Computed values

compound & symmetry & system & method & remark & vacuum work function [eV] \\
\hline
tetragonal AlCu4Sc5 & P4/mmm, tetragonal & (101) surface, 12.6 Å slab & HSE & - & 3.6 \\
FeRh2Pt & I-4m2 & (100) surface, 7.6 Å film & LDA & - & 5.3 \\
rhombohedral Au2BaMg & R-3m, rhombohedral & (10-10) surface, 8.1 Å slab & r²SCAN & - & 3.1 \\
tetragonal CoNi2Zn & I4/mmm, tetragonal & (100) surface, 5.3 Å slab & HSE & doubtful: the cells may be in different spin or electronic states, so their differences needn't come from the stated change & 4.3 \\